Computed values

| Compound | Symmetry | Case | Functional | Remark | Result |
|---|---|---|---|---|---|
| α-aluminum oxide | #167 | Zn_Al-C_Al complex, charge 0, C1 symmetry, local vibrational mode: the 2nd highest of 3 | r2SCAN | its lab check passed, but had no case like this | ω_harm 1356 1/cm; harmonic frequency with ¹³C substituted for ¹²C at the defect C atom 1317 1/cm |
| gaseous SnF4(SMe2)⁺ | - | doublet, in loosely held pieces, cation of: (dimethyl sulfide)tetrafluorotin | ωB97X-D3(BJ) | - | zero-point energy E_ZP 2.286 eV |